First-principles data

| compound | symmetry | method | K0 [GPa] |
|---|---|---|---|
| V₅Ta | P3̄m1, trigonal | PET-MAD-S 1.6 (machine-learned potential) | 146 |